First-principles data

With HSE06 + transition-state theory with a kT/h prefactor, we obtain for Si• with Ge, O and Si back bonds near the interface of HfO2/SiO2 on Si0.75Ge0.25(001) coherently strained to Si (0.6 Å into the Si0.75Ge0.25 from interface 1, the upper (001) face of Si0.75Ge0.25 against SiO2, total charge 0, reaction: Si-H + H′2 → Si-H′ + HH′) (remark: one path at one site in one model; an end point may not be fully relaxed; more than one step, with one saddle converged; this method missed its lab check) an order of magnitude, log10(k/s⁻¹), of the forward rate with zero-point vibrational energy correction at 125 °C of -9.9, an order of magnitude, log10(k/s⁻¹), of the forward rate with zero-point vibrational energy correction at 400 °C of -0.4, a log10 of the ZPE-corrected reverse rate constant in s⁻¹ at 125 °C of -13.4 and a log10 of the ZPE-corrected reverse rate constant in s⁻¹ at 400 °C of -2.4.

With RPBE//rev-vdW-DF2, we obtain for the reaction Al(N(CH3)2)2Cl* → Al(N(CH3)2)2* + Cl* on Al-terminated θ-CuAl2(001) (remark: this method puts whole depositions too far uphill) a reaction energy with each species adsorbed separately of 0.29 eV.

Calculations on Au_Hf in m-HfO2 (net magnetization 0 μB (q = +1), 1 μB (q = 0), metastable geometry for q = 0) with r2SCAN meta-GGA (remark: one charge is never the lowest (negative U); from an extrapolated curve; such barriers missed their lab check, and real ones can be far lower) yield a ΔE_b for electron capture, q = +1 (classical, from potential energy curves along the configuration coordinate) of 1.45 eV.

Calculations on W_i in 4H-SiC (4H polytype, charge +3, spin 1/2, about Cs symmetry, nucleus: C with 4 Si at 1.89 to 2.04 Å and 1 W at 2.17 Å, 2.17 Å from the atom with the most spin, mean of 2 alike) with r2SCAN on HSE06 geometries (remark: in a test radical the isotropic part was over 25% off the all-electron value) yield an isotropic HFCC for ¹³C of 6.31 MHz and a dipolar ¹³C hyperfine coupling constant T (A∥ = a_iso + 2T) of 5.71 MHz.

With ωB97M-V/SMD//B3LYP-D4, we obtain for the GeF3-OSiH3 + OH⁻ reaction (aqueous, Ge-O cleavage, SiGe oxide cluster model) (microsolvated by 3 extra waters, 1 mol/L etchant, associative route) (remark: this method missed its lab check) an E_elec(RC) rel. to isolated reactants of -23.2 kJ/mol, an electronic energy change from the separated reactants to the first intermediate (adduct) of -201.2 kJ/mol, an electronic energy of TS2 (Ge–O bond formation) relative to separated reactants of -186.5 kJ/mol, a ΔE_el(separated reactants → adduct IM2) of -210.7 kJ/mol, an electronic energy of TS3 (2 H transfers) relative to the separated reactants of -174.8 kJ/mol and a relative electronic energy of intermediate 3 (adduct, separated reactants as zero) of -190.1 kJ/mol.

Calculations on F2 adsorption on Ge(100)-2×1 with a single Cl on each atom of every dimer (intact molecule, surface coverage 0.78 nm^-2) with r2SCAN+rVV10 (remark: at best metastable, as a reacted form is lower in r2SCAN+rVV10) yield a q_ads (Bader, net) of -0.06 e and a VL shift upon adsorption of 0.07 eV.

With r2SCAN + Kubo-Greenwood on PBEsol geometries, we obtain for randomly placed interstitial N atoms in Co (P63/mmc) (c = 6.2/100 per lattice site, FM starting guess, static ions, averaged over current directions, 1/ρ = 1/ρ_↑ + 1/ρ_↓) (remark: not checked against measurements; spin mixing could raise it; functionals differ widely on it; this functional tends to overestimate metals' moments) a residual resistivity ρ_0 of 59.9 μΩ cm and a residual resistivity per unit defect concentration of 9.6 μΩ cm per % of sites.

With r2SCAN on a learned potential's geometries, we obtain for an extra O atom in amorphous Ti35Si22N43 (mean over cells) (remark: a learned potential made the glass; too high, as those sites weren't relaxed in DFT) a median energy of its other sites above the most stable of 1.97 eV.

With DFT (PBEsol), we obtain for polar orthorhombic (Pca21) ZrO2 (stress-free, uniform polarization reversal with oxygen crossing the cation planes, through Pbcm) (remark: not checked against measurements) a polarization reversal barrier of 134.8 meV per formula unit and a spontaneous polarization P_s (half the switched charge along c) of 66.2 μC/cm2.

Calculations on the reaction Ni(acac)2* → Ni(acac)* + acac* on Ni/Si-terminated NiSi(111) (acac: acetylacetonate) with harmonic transition-state theory on optB88-vdW//rev-vdW-DF2 (remark: the same calculation in rev-vdW-DF2 missed its lab check on barriers; an adsorbed state has a lower form, perhaps behind a barrier; DFT didn't follow the whole path) yield a log10 of the forward rate coefficient in s⁻¹ at 200 °C of 11.7, a log10 of the forward rate coefficient in s⁻¹ at 300 °C of 11.8 and a log10 of the forward rate coefficient in s⁻¹ at 400 °C of 11.9.

With ωB97X-D3(BJ), we obtain for the reactant complex of the gas-phase protolysis MoO2F2 + HCOOH → MoO2(HCOO)F + HF (singlet) a d(H–F) for the bond formed by the reaction of 4.01 Å and a Mayer bond order of the H–F bond formed in the reaction of 0.00.

With r2SCAN meta-GGA, we obtain for LuNiAl (P-62m) (r2SCAN structure) an average carrier speed at the Fermi level of 4.70 ×10⁵ m/s.

Calculations on gaseous MoO2Cl2(SMe2) (name: dichloro(dimethyl sulfide)dioxomolybdenum) with binary-encounter-Bethe (BEB) theory on Hartree-Fock orbitals with an ωB97M-V threshold (remark: not checked against measurements; Hartree-Fock's electronic state may differ from DFT's) yield an electron-impact total ionization cross section (TICS) at 12 eV of 0.281 Å², an electron-impact total ionization cross section (TICS) at 15 eV of 1.84 Å², an electron-impact total ionization cross section (TICS) at 20 eV of 6.18 Å², an electron-impact total ionization cross section (TICS) at 30 eV of 12.9 Å², an electron-impact total ionization cross section (TICS) at 50 eV of 18.8 Å² and an electron-impact total ionization cross section (TICS) at 70 eV of 20.4 Å².

With ωB97M-V/SMD//B3LYP-D4, we obtain for the aqueous cleavage of the Si-O bond of Si(OSiH3)2(NH2)-OSiH3 (a cluster model of silicon oxynitride) by HF2⁻ (3 further explicit waters, etchant at 1 mol/L, associative path) (remark: this method missed its lab check) a ΔE_elec of the product complex vs. separated reactants of -102.2 kJ/mol.

Calculations on CH3OH(ads) → CH3O(ads) + H(ads) on the Pt(111) surface with RPBE//rev-vdW-DF2 yield an intrinsic activation energy of the surface step, from the adsorbed reactant of 0.94 eV and a transition-state energy relative to the gas-phase reactant of 0.99 eV.

Calculations on an isolated pair of neutral Ni and Zr atoms (lowest electronic state found, the interaction energy over the bare nuclei's repulsion) with scalar-relativistic r2SCAN (remark: not checked against measurements; r2SCAN's free Zr atom has a configuration that isn't the lowest in CCSD(T)) yield a V(r)/[Z₁Z₂e²/(4πε₀r)] at a separation of 1.5 Å of 0.000485, a V(r)/[Z₁Z₂e²/(4πε₀r)] at a separation of 1.6 Å of 0.000166, a V(r)/[Z₁Z₂e²/(4πε₀r)] at a separation of 1.8 Å of -0.000188 and a V(r)/[Z₁Z₂e²/(4πε₀r)] at a separation of 2 Å of -0.000339.

With B3LYP-D4/C-PCM, we obtain for aqueous Si–N bond cleavage by H3PO4 at a Si(NH2)-NH corner site of the Si4(NH)6 cage model of silicon nitride (other corners H-terminated) (microsolvated by 3 additional H2O, c(etchant) = 1 mol/L, direct path without an adduct) (remark: this method missed its lab check; ωB97M-V's Si-N barriers are far below those from measured etch rates) an increase in Gibbs energy at 25 °C across the pair of points setting the barrier in ωB97M-V of 25.2 kJ/mol.

Calculations on the initial uptake of dicarbonyl(methylcyclopentadienyl)(nitrosyl)molybdenum after the inhibitor butanethiol (100 Pa; a full layer wherever it stays) on bare TiN(100) surface versus an amorphous SiO2 surface with 4.1 OH per nm² (precursor pressure at the surface 10 Pa) with transition-state theory on rev-vdW-DF2//r2SCAN+rVV10 (no better than guessing on published processes) (remark: this method missed its lab check on sticking probabilities; first steps on ideal surfaces, not a film's selectivity; one patch of a glass that a learned potential made; the slab has a lower form; this approach missed its lab check on selectivity; uptake on TiN(100) may be too low) yield a log10(rate on TiN(100) / rate on SiO2) at 150 °C of -43.5, a log10(rate on TiN(100) / rate on SiO2) at 250 °C of -35.7 and a log10(rate on TiN(100) / rate on SiO2) at 350 °C of -30.3.

Calculations on the band of the Si-O stretch of O bonded to Hf and Si (mixed with the antisymmetric Hf-O stretch of O bonded to Hf and Si; the lower in wavenumber of 2 such; one mode per cell) at the reacting site after the step Hf-O-H* + SiCl4 → Hf-O-SiCl3* + HCl (earlier: HfCl4 binds at O-H and loses Cl as HCl, then H2O replaces the grafted group's Cl with OH, releasing HCl (three times)) on α-cristobalite SiO2(101) surface with 4.9 single silanol groups per nm² (supercell cross-section 1.6 nm²) with DFT (PBEsol) (remark: the product may have lower forms) yield an average bond length for the stretching mode of 1.612 Å.

With PBE0-D3(BJ)//ωB97X-D3(BJ), we obtain for the gas-phase dissociation InH2(SiMe3) → InH(SiMe3) + H (remark: not checked against measurements) a bond cleavage energy at 0 K of 2.83 eV.

Calculations on the reaction BH2* + H* → BH* + H2(g) (elimination from an adsorbed fragment; the group's H leaves with the other site's H) at the two atoms of one dimer (Si-BH2 and Si-H) on otherwise H-covered Si(001)-2×1 (2.36 nm² cell) with r2SCAN+rVV10 (remark: not checked against measurements; the path's product lies well above the lowest) yield a reverse barrier from the adsorbed products of 0.52 eV.

Calculations on the reaction [C4H10N]H* + RuO4 → [C4H10N]ORuO2(OH)* at a full inhibitor layer of butylamine (bound by BuNH2 → C4H11N*; 1.7 per nm²), less one molecule per cell, on a-Si3N4 slab terminated by NH2 (4.3 nm⁻²) and NH (4.3 nm⁻²) (simulation cell cross-section 1.16 nm²) with r2SCAN+rVV10 (remark: not checked against measurements; a higher saddle may lie on the way; a lower path may exist; an unconfirmed saddle; its edge-sharing tetrahedra may be unusually reactive; one patch of a glass that a learned potential made; the slab has a lower form) yield an apparent barrier (transition state vs. separated reactants) of 0.04 eV.

Calculations on N at the Σ7 (321)[-111] symmetric tilt grain boundary in bcc Mo (one solute atom per 0.93 nm²) with r2SCAN meta-GGA (remark: this method missed its lab check) yield a segregation energy at the most stable site, relative to an interstitial site in bulk Mo (negative = favorable segregation) of -1.74 eV.

With r2SCAN+rVV10, we obtain for wurtzite Al0.67Sc0.33N with Zn on 8.33% of the cation sites and Ti on 8.33% of the cation sites (stress-free, one quasi-random Al24Sc16Ti4Zn4N48 cell) an average Z*_Born(Zn) for directions perpendicular to c of 1.89 e, a mean c-axis Born effective charge of Zn of 2.08 e, an average Z*_Born(N) for directions perpendicular to c of -2.83 e and a mean c-axis Born effective charge of N of -3.04 e.